First-principles data

Na5GaGe2 in P21/m, neutral Ga-on-Na antisite (12-fold site), 32-atom cell, from the pure elements / DFT-LDA (remark: doubtful: it includes the strain energy of another functional's geometry) / E_f: 0.85 eV
Y2NiGe in P21/m, (010) surface, 4.1 Å film / r²SCAN+rVV10 / electron affinity (EA): 2.94 eV
BaIrO3 in P63mc, (10-10) surface, 9.9 Å film / HSE / DOS within ~0.2 eV of EF: 0.304 states/eV per atom
VMo4Ge3 in I4/mcm / r²SCAN / V/N: 14.7 Å³ per atom
TlSbP2S6 in P21, Cd substituting for Tl, 1 in 4 / HSE / length of lattice vector a: 6.811 Å / lattice parameter b: 8.119 Å / lattice parameter c: 9.672 Å / average of the 12 shortest interatomic distances from the doping site: 3.338 Å / volumetric strain based on volume per atom: 0.887 %
rhombohedral SiSbTe3 in R-3, two-dimensional crystal, 1 layer / r²SCAN+rVV10 / energy of cleavage: 0.28 J m-2
cubic Y2FeGa6 in Fm-3m, (111) facet, 4.9 Å film / GGA-PBEsol / electron work function: 4.10 eV
Nb7AlB6 in P-1, close pair / HSE (remark: doubtful: it includes the strain energy of another functional's geometry) / pair interaction energy E_int (negative values indicate attraction): -0.133 eV